Computed values

Compound; Symmetry; System; Method; Remark; Result
ordered Hf0.5Zr0.5O2; Pc; titanium–yttrium defect pair (Ti_Hf–Y_Hf), polar orthorhombic phase, Hf and Zr in alternate (001) planes, charge 0, spin 1/2, about C1 symmetry, nucleus: O with 2 Hf at 2.06 to 2.13 Å and 1 Zr at 2.18 Å, 2.7 Å from the atom with the most spin; r²SCAN on HSE06 geometries; a lower, rearranged state exists; "quadrupole coupling eQVzz/h of ¹⁷O 0.80 MHz; net spin on the atom (in its Voronoi cell) 0.051 electrons"
monoclinic HfO2; P21/c; interstitial Rh, charge 0, spin 1/2, about C1 symmetry, nucleus: O with 3 Hf at 2.10 to 2.14 Å and 1 Rh at 2.22 Å, 2.22 Å from the atom with the most spin; PBEsol on HSE06 geometries; "this charge is never the stable one; the sign means little, as η is near 1"; quadrupole coupling eQVzz/h of ¹⁷O 2.50 MHz